An In atom (neighbours O at 2.05, 2.16, 2.20, 2.21, 2.28 and 2.30 Å; nearest metal Zn at 2.73 Å; 4.7 Å from the defect) at an O vacancy (charge +1; the missing O was bonded to 1 In, 1 Ga and 2 Zn; nearest metals Ga at 1.7 Å, In at 2.4 Å, Zn at 2.4 Å, Zn at 2.9 Å and Zn at 3.4 Å) in a-InGaZnO4 obtained at a quenching rate of 270 K ps⁻¹ was studied in r2SCAN (remark: not checked against measurements; a learned potential made the glass; the structure isn't a minimum in HSE06; this method's Ga and In couplings were 30 to 70% too small in two measured radicals; the isotropic part lacks core polarization; this form is never the stable one in HSE06), where its isotropic ¹¹⁵In hyperfine coupling equals 34.4 MHz, its principal ¹¹⁵In hyperfine value (smallest in size) equals 32.7 MHz, its principal ¹¹⁵In hyperfine value (middle in size) equals 32.8 MHz and its principal ¹¹⁵In hyperfine value (largest in size) equals 37.7 MHz.
Within r2SCAN, an In atom (neighbours O at 2.03, 2.06, 2.13 and 2.14 Å; nearest metal Zn at 3.12 Å; 2.73 Å from the defect) at an O vacancy (charge +1; the missing O was bonded to 3 In and 1 Zn; nearest metals Zn at 1.9 Å, In at 2.1 Å, In at 2.4 Å, In at 2.7 Å and Zn at 3.6 Å) in non-crystalline In–Ga–Zn oxide with [In]:[Ga]:[Zn] = 1:1:2 (remark: not checked against measurements; a learned potential made the glass; it may ionize in a larger cell; this method's Ga and In couplings were 30 to 70% too small in two measured radicals; the isotropic part lacks core polarization; this form is never the stable one in HSE06) is found to have an isotropic ¹¹⁵In hyperfine coupling of 161 MHz, a principal ¹¹⁵In hyperfine value (smallest in size) of 160 MHz, a principal ¹¹⁵In hyperfine value (middle in size) of 161 MHz and a principal ¹¹⁵In hyperfine value (largest in size) of 163 MHz.
Within r2SCAN, an In atom (neighbours O at 2.10, 2.18, 2.19, 2.20, 2.24 and 2.35 Å; nearest metal In at 3.12 Å; 2.69 Å from the defect) at interstitial H (charge 0; as H on metal; nearest metals Zn at 1.8 Å, In at 2.0 Å, In at 2.7 Å, Zn at 2.9 Å and Zn at 3.6 Å) in non-crystalline In–Ga–Zn oxide with [In]:[Ga]:[Zn] = 5:1:3 (remark: a learned potential made the glass; the structure isn't a minimum in HSE06; this method's Ga and In couplings were 30 to 70% too small in two measured radicals; the isotropic part lacks core polarization; this form is never the stable one in HSE06) is found to have an isotropic ¹¹⁵In hyperfine coupling of -58.1 MHz, a principal ¹¹⁵In hyperfine value (smallest in size) of -56.8 MHz, a principal ¹¹⁵In hyperfine value (middle in size) of -58.3 MHz and a principal ¹¹⁵In hyperfine value (largest in size) of -59.3 MHz.
Within r2SCAN, an In atom (neighbours O at 2.06, 2.07, 2.07, 2.24 and 2.36 Å; nearest metal Ga at 3.05 Å; 3.46 Å from the defect) at an O vacancy (charge +1; the missing O was bonded to 1 In, 1 Ga and 1 Zn; nearest metals Ga at 1.7 Å, Zn at 2.0 Å, In at 2.5 Å, Ga at 3.1 Å and In at 3.5 Å) in non-crystalline In–Ga–Zn oxide with [In]:[Ga]:[Zn] = 1:3:2 (remark: not checked against measurements; a learned potential made the glass; this method's Ga and In couplings were 30 to 70% too small in two measured radicals; the isotropic part lacks core polarization; this form is never the stable one in HSE06) is found to have an isotropic ¹¹⁵In hyperfine coupling of -30.7 MHz, a principal ¹¹⁵In hyperfine value (smallest in size) of -29.1 MHz, a principal ¹¹⁵In hyperfine value (middle in size) of -31.4 MHz and a principal ¹¹⁵In hyperfine value (largest in size) of -31.6 MHz.
An In atom (neighbours O at 2.04, 2.07, 2.09 and 2.10 Å; nearest metal Ga at 3.17 Å; 2.56 Å from the defect) at an O vacancy (charge +1; the missing O was bonded to 3 In and 1 Ga; nearest metals In at 1.9 Å, In at 2.1 Å, Ga at 2.4 Å, In at 2.6 Å and In at 3.8 Å) in amorphous ternary oxide containing indium and gallium in a mole ratio of 1 to 1 was studied in HSE06 on r²SCAN geometries (remark: not checked against measurements; a learned potential made the glass; this method's Ga and In couplings were 30 to 70% too small in two measured radicals; the isotropic part lacks core polarization; this form is never the stable one in HSE06), where its isotropic ¹¹⁵In hyperfine coupling equals 89.0 MHz, its principal ¹¹⁵In hyperfine value (smallest in size) equals 83.0 MHz, its principal ¹¹⁵In hyperfine value (middle in size) equals 84.0 MHz and its principal ¹¹⁵In hyperfine value (largest in size) equals 100 MHz.
An In atom (neighbours O at 1.97, 2.04, 2.13 and 2.17 Å; nearest metal In at 3.16 Å; 2.5 Å from the defect) at an O vacancy (charge +1; the missing O was bonded to 1 In and 3 Zn; nearest metals Zn at 1.6 Å, Zn at 1.9 Å, In at 2.5 Å, Zn at 3.2 Å and Zn at 3.5 Å) in non-crystalline In–Ga–Zn oxide with [In]:[Ga]:[Zn] = 2:1:2 was studied in LAK on r²SCAN geometries (remark: not checked against measurements; a learned potential made the glass; the isotropic part lacks core polarization; this form is never the stable one in HSE06), where its isotropic ¹¹⁵In hyperfine coupling equals 110 MHz, its principal ¹¹⁵In hyperfine value (smallest in size) equals 95.0 MHz, its principal ¹¹⁵In hyperfine value (middle in size) equals 99.0 MHz and its principal ¹¹⁵In hyperfine value (largest in size) equals 136 MHz.
Within HSE06 on r²SCAN geometries, an In atom (neighbours O at 2.08, 2.14, 2.15, 2.15 and 2.27 Å; nearest metal Zn at 3.05 Å; 4.98 Å from the defect) at an O vacancy (charge +1; the missing O was bonded to 1 In and 2 Zn; nearest metals Zn at 1.9 Å, In at 2.0 Å, Zn at 2.9 Å, Zn at 3.3 Å and Zn at 3.4 Å) in amorphous ternary oxide containing indium and zinc in a mole ratio of 1 to 2 (remark: not checked against measurements; a learned potential made the glass; it may ionize in a larger cell; this method's Ga and In couplings were 30 to 70% too small in two measured radicals; the isotropic part lacks core polarization; this form is never the stable one in HSE06) is found to have an isotropic ¹¹⁵In hyperfine coupling of 55.5 MHz, a principal ¹¹⁵In hyperfine value (smallest in size) of 54.1 MHz, a principal ¹¹⁵In hyperfine value (middle in size) of 54.3 MHz and a principal ¹¹⁵In hyperfine value (largest in size) of 58.3 MHz.
Within LAK on r²SCAN geometries, an In atom (neighbours O at 2.09, 2.09, 2.16 and 2.24 Å; H at 2.23 Å; nearest metal Ga at 2.83 Å; 2.1 Å from the defect) at an O vacancy holding one H (charge 0; as H on metal; the missing O was bonded to 2 In, 1 Ga and 1 Zn; nearest metals In at 2.0 Å, In at 2.1 Å, In at 2.5 Å, Zn at 2.6 Å and Ga at 3.2 Å) in non-crystalline In–Ga–Zn oxide with [In]:[Ga]:[Zn] = 3:1:1 (remark: not checked against measurements; a learned potential made the glass; the isotropic part lacks core polarization; this form is never the stable one in HSE06) is found to have an isotropic ¹¹⁵In hyperfine coupling of 1259 MHz, a principal ¹¹⁵In hyperfine value (smallest in size) of 1211 MHz, a principal ¹¹⁵In hyperfine value (middle in size) of 1213 MHz and a principal ¹¹⁵In hyperfine value (largest in size) of 1354 MHz.
An In atom (neighbours O at 2.10, 2.15, 2.16, 2.16 and 2.19 Å; nearest metal In at 2.93 Å; 2.15 Å from the defect) at an O vacancy (charge +1; the missing O was bonded to 4 In; nearest metals In at 1.9 Å, In at 2.1 Å, In at 2.4 Å, In at 2.9 Å and In at 3.7 Å) in amorphous ternary oxide containing indium and zinc in a mole ratio of 5 to 1 was studied in LAK on r²SCAN geometries (remark: not checked against measurements; a learned potential made the glass; it may ionize in a larger cell; the isotropic part lacks core polarization; this form is never the stable one in HSE06), where its isotropic ¹¹⁵In hyperfine coupling equals 438 MHz, its principal ¹¹⁵In hyperfine value (smallest in size) equals 408 MHz, its principal ¹¹⁵In hyperfine value (middle in size) equals 411 MHz and its principal ¹¹⁵In hyperfine value (largest in size) equals 494 MHz.
An In atom (neighbours O at 2.05, 2.05, 2.10, 2.10 and 2.50 Å; nearest metal Ga at 3.00 Å; 3.97 Å from the defect) at an O vacancy (charge +1; the missing O was bonded to 3 In and 1 Ga; nearest metals Ga at 1.5 Å, In at 1.9 Å, In at 2.3 Å, In at 2.9 Å and Ga at 3.7 Å) in non-crystalline In–Ga–Zn oxide with [In]:[Ga]:[Zn] = 3:2:1 was studied in LAK on r²SCAN geometries (remark: not checked against measurements; a learned potential made the glass; the isotropic part lacks core polarization; this form is never the stable one in HSE06), where its isotropic ¹¹⁵In hyperfine coupling equals 84.0 MHz, its principal ¹¹⁵In hyperfine value (smallest in size) equals 79.0 MHz, its principal ¹¹⁵In hyperfine value (middle in size) equals 80.0 MHz and its principal ¹¹⁵In hyperfine value (largest in size) equals 92.0 MHz.
An In atom (neighbours O at 2.04, 2.05, 2.23, 2.28, 2.40 and 2.48 Å; nearest metal Ga at 3.27 Å; 5.2 Å from the defect) at an O vacancy (charge +1; the missing O was bonded to 1 In and 2 Ga; nearest metals In at 2.0 Å, Ga at 2.0 Å, Ga at 3.1 Å, Ga at 3.1 Å and Ga at 3.5 Å) in amorphous ternary oxide containing indium and gallium in a mole ratio of 1 to 5 was studied in LAK on r²SCAN geometries (remark: not checked against measurements; a learned potential made the glass; the isotropic part lacks core polarization; this form is never the stable one in HSE06), where its isotropic ¹¹⁵In hyperfine coupling equals 63.0 MHz, its principal ¹¹⁵In hyperfine value (smallest in size) equals 60.9 MHz, its principal ¹¹⁵In hyperfine value (middle in size) equals 61.2 MHz and its principal ¹¹⁵In hyperfine value (largest in size) equals 66.9 MHz.
Within r2SCAN, an In atom (neighbours O at 2.07, 2.10, 2.15, 2.19 and 2.31 Å; nearest metal Ga at 3.18 Å; 5.01 Å from the defect) at an O vacancy (charge +1; the missing O was bonded to 1 Ga and 3 Zn; nearest metals Ga at 1.8 Å, Zn at 1.9 Å, Zn at 2.3 Å, Zn at 2.7 Å and Zn at 3.0 Å) in amorphous In-Ga-Zn oxide (In:Ga:Zn = 1:3:6) (remark: not checked against measurements; a learned potential made the glass; this method's Ga and In couplings were 30 to 70% too small in two measured radicals; the isotropic part lacks core polarization; this form is never the stable one in HSE06) is found to have an isotropic ¹¹⁵In hyperfine coupling of 65.9 MHz, a principal ¹¹⁵In hyperfine value (smallest in size) of 63.9 MHz, a principal ¹¹⁵In hyperfine value (middle in size) of 64.1 MHz and a principal ¹¹⁵In hyperfine value (largest in size) of 69.8 MHz.